Simulation summary

chlorine substituting for oxygen in amorphous gallium zinc oxide with Ga:Zn = 2:1, averaged over sites; DFT-r2SCAN (remark: a learned potential made the glass; not checked against measurements; some of its traps are shallow in r2SCAN, and may ionise in a larger cell); transition level below conduction band (+1/-1) -0.38 eV
α-gallium nitride, P–N defect pair (P_N–N_i), charge 0, spin 1/2, about Cs symmetry, nucleus: Ga with 3 N at 1.92 to 1.93 Å and 1 P at 2.17 Å, 2.17 Å from the atom with the most spin; r2SCAN on HSE06 geometries (remark: the isotropic part lacks core polarization; in a test radical the isotropic part was over 25% off the all-electron value); isotropic ⁶⁹Ga hyperfine coupling a -59.5 MHz; axial ⁶⁹Ga hyperfine coupling b (A∥ = a + 2b) -4.38 MHz
surface-bound N atom on a slab of NiSi(010) with Ni and Si in the top layer, axis order b < a < c, 1.7 nm⁻² of N, ground-state site; rev-vdW-DF2; height of N above the clean surface's top atoms 0.49 Å; distance from N to the nearest Si 1.75 Å; distance from N to the nearest Ni 2.02 Å; Bader charge of N -1.82 e
amorphous In-Ga oxide (In:Ga = 1:5), O atom (bonded to 3 Ga; 3.56 Å from the defect) at interstitial H (charge +1; as a hydroxyl; nearest metals Ga at 2.3 Å, Ga at 2.5 Å, Ga at 2.6 Å, Ga at 3.0 Å and Ga at 3.2 Å); DFT-r2SCAN (remark: not checked against measurements; a learned potential made the glass; without the cell's charged background, about 0.2 eV higher per unit of positive charge; with the core hole its sign may differ); initial-state O 1s binding-energy shift (relative to its element's mean in the defect-free film) 0.60 eV; initial-state O 1s binding-energy shift (relative to the same atom without the defect) 0.32 eV
diamond cubic Si in Fd-3m, Au on Si's site next to Ge on Si's site, charge +1, spin 1, about Cs symmetry, nucleus: Si with 3 Si at 2.34 to 2.36 Å and 1 Au at 2.43 Å, 2.43 Å from the atom with the most spin; DFT-HSE06 (remark: the ground state is unsure; the isotropic part lacks core polarization); principal ²⁹Si hyperfine value (smallest in size) -26.6 MHz; principal ²⁹Si hyperfine value (middle in size) -27.5 MHz; principal ²⁹Si hyperfine value (largest in size) -77.0 MHz
monoclinic HfO2 in P21/c, Si on Hf's site next to interstitial Li, charge +1, atom: Si with 5 O at 1.67 to 1.84 Å and 1 Li at 2.43 Å, part of the defect; PBEsol ΔSCF on r2SCAN geometries (remark: such values missed their lab check; the frozen core may make Si's shifts 10 to 20% too large); core-level Si 2p binding-energy shift (relative to Si on Hf's site at charge 0) 0.29 eV
quartz (silica) in P3_221, trigonal, Sn–Na defect pair (Sn_Si–Na_i), charge 0, spin 1/2, about C1 symmetry, nucleus: O with 1 Si at 1.60 Å, 1 Sn at 2.05 Å and 1 Na at 2.42 Å, 2.05 Å from the atom with the most spin; PBEsol on HSE06 geometries; isotropic ¹⁷O hyperfine coupling a -87.2 MHz; axial ¹⁷O hyperfine coupling b (A∥ = a + 2b) -27.0 MHz; quadrupole coupling eQVzz/h of ¹⁷O 3.92 MHz; net spin on the atom (in its Voronoi cell) 0.171 electrons
InGaZnO4 quenched into the amorphous state at 270 K ps⁻¹, O atom (bonded to 1 In, 2 Ga and 1 Zn; 3.44 Å from the defect) at interstitial H (charge +1; as a hydroxyl; nearest metals Zn at 2.3 Å, Zn at 2.6 Å, In at 2.7 Å, Ga at 2.7 Å and Zn at 2.7 Å); LAK on r2SCAN geometries (remark: such values missed their lab check; a learned potential made the glass); quadrupole coupling C_Q of ¹⁷O 2.95 MHz
surface reaction Si3H8(ad) → SiH3SiH2(ad) + SiH3(ad) on Si-terminated NbSi2(10-12) after deposition of 13.7 Si atoms/nm², simulation cell of 1.53 nm² in the surface plane; RPBE//rev-vdW-DF2 (remark: the layer has a lower arrangement that the search missed); reverse activation barrier from the separately adsorbed products 2.22 eV; energy of the transition state relative to the gas-phase reactant 1.45 eV
tungsten in Im-3m, cubic, ordered alloy formed by replacing 1 out of every 16 W atoms with Cr, neutral W15Cr supercell, space group Pm-3m, uniaxial tension along [100], transverse stresses relaxed; DFT-r2SCAN (remark: run without spin, though a magnetic state lies lower at the highest stress); distance between the W-W neighbours that the load stretches most (at 12.5% tensile strain) 3.595 Å; distance between the W-W neighbours that the load stretches most (at 15% tensile strain) 3.714 Å; distance between the W-W neighbours that the load stretches most (at 17.5% tensile strain) 3.828 Å; distance between the W-W neighbours that the load stretches most (at 20% tensile strain) 3.947 Å
otherwise hydrogen-terminated diamond(110), reaction H(g) + F* → HF(g) (abstraction by a radical) at a surface C atom, neighbouring C atom carrying H, lateral cell area 1.07 nm²; ωB97M-V//r2SCAN+rVV10 with a CCSD(T) cluster correction (remark: r2SCAN+rVV10 missed its lab check on barriers); activation barrier (from the adsorbed state) 1.07 eV; transition-state energy (relative to the separated reactants) 1.08 eV; reverse barrier (from the adsorbed products) 2.24 eV; overall barrier (largest rise from any state to a later one, desorption included) 1.08 eV
hafnium in P6_3/mmc, hexagonal, interstitial Ni (Ni_i); RPBE on r2SCAN geometries (remark: not checked against measurements); solution energy (against bulk Ni) 1.18 eV
hydroxylated anatase TiO2(001), with 4.7 terminal OH per nm², reaction (O)2Ti(OiPr)2* + H2O → (O)2Ti(OH)(OiPr)* + iPrOH (co-reactant's ligand exchange; following O-H* + Ti(OiPr)4 → O-Ti(OiPr)3* + iPrOH and then O-H* + O-Ti(OiPr)3* → (O)2Ti(OiPr)2* + iPrOH; the grafted Ti is bonded to two O of the surface), 1.28 nm² cell; r2SCAN+rVV10 (remark: not checked against measurements); adsorption energy before reaction (negative if bound) -0.71 eV; reaction energy (from the separated reactants to the separated products) 0.30 eV; reaction energy (from the separated reactants to the adsorbed products, before desorption) -0.49 eV; desorption energy of the gaseous product 0.79 eV
wurtzite zinc oxide, Al–vacancy defect pair (Al_Zn–V_Zn), C1-symmetric defect with net charge -1; DFT-r2SCAN (remark: the defect has a further local mode, which wasn't calculated); mean distance from Al to 3 O neighbours (for the defect's Al) 1.775 Å; net spin moment 0 μB
TS of the ligand exchange Co(CH2CHCH2)(CO)3(g) + Al(C2H5)3(g) → Co(C2H5)(CO)3(g) + Al(CH2CHCH2)(C2H5)2(g), singlet PES, step 1/2; ωB97X-D3(BJ); Al-C distance (bond that the reaction forms) 2.60 Å; Al-C Mayer bond order (bond that the reaction forms) 0.43
a-AlOF, ligand transfer F* + HI → I* + HF, which hands I to a top Al atom (originally bonded to 4 F and 2 O), lateral cell area of 1.39 nm²; rev-vdW-DF2//r2SCAN+rVV10 (remark: r2SCAN+rVV10 missed its lab check on barriers; a higher saddle may lie on the way; a lower path may exist; one site of one small amorphous model; the barrier may be largely the molecule's release from another site; the starting site has a lower form); activation barrier (from the adsorbed state) 1.01 eV; transition-state energy (relative to the separated reactants) 0.42 eV; reverse barrier (from the adsorbed products) 0.00 eV; overall barrier (largest rise from any state to a later one, desorption included) 1.10 eV